According to PET-OMat-S (machine-learned potential), TiNbAl4 in F222 has an E_f of -0.19 eV/atom.